Computed values

## Zn₂SnSe₄ (space group I4̄), vanadium at the tin position, 1 in 5
r2SCAN+rVV10 results
total spin moment per cell: 1 Bohr magnetons
largest single-site spin moment (m_max): 1.115 Bohr magnetons

## LiLuC2O6 (space group R-3), Ti substituting for Lu, 1 in 4
LDA+U results
total spin moment per cell: 0.999 Bohr magnetons
largest single-site spin moment (m_max): 0.940 Bohr magnetons

## Na2IrF6 (space group P-31m), neutral F vacancy, 27-atom cell
LDA results
total spin moment per cell: 2 Bohr magnetons
largest single-site spin moment (m_max): 0.596 Bohr magnetons

## layered lithium niobite, antimony at the lithium position, 1 in 8
r2SCAN results
total spin moment per cell: 2 Bohr magnetons
largest single-site spin moment (m_max): 0.530 Bohr magnetons